Q: What does DFT-r2SCAN give for Pt2In (space group P63/mmc) (at 5 GPa)?
A: The lattice constant a is 4.514 Å, the lattice constant c is 5.609 Å, the density is 16.95 g/cm³, the mean distance to the nearest neighbour is 2.672 Å, the shortest distance from In to its first shell of neighbours is 2.606 Å and the longest distance from In to its first shell of neighbours is 2.959 Å.

Q: What does DFT-r2SCAN give for tetragonal VWMoMn (space group P42/mmc) (+1% uniaxial strain along [001])?
A: The lattice constant a is 4.269 Å, the lattice constant c is 6.123 Å, the density is 11.48 g/cm³, the mean distance to the nearest neighbour is 2.627 Å, the shortest distance from Mn to its first shell of neighbours is 2.627 Å and the longest distance from Mn to its first shell of neighbours is 2.627 Å.